Q: What does DFT-HSE06 give for trigonal SnCd2S2Se [P3m1]?
A: The computed widest gap near the Fermi level is 0.426 eV and the computed gap between filled and empty levels is 0.426 eV.

Q: What does DFT-HSE06 give for a neutral F monovacancy (V_F) (site 1 of 2) in monoclinic CsH4AlO2F4 [C2/c] (calculated in a cell of 24 atoms) (remark: doubtful: a label or description may not fit the structure that was computed)?
A: The computed widest gap near the Fermi level is 5.962 eV and the computed gap between filled and empty levels is 1.143 eV.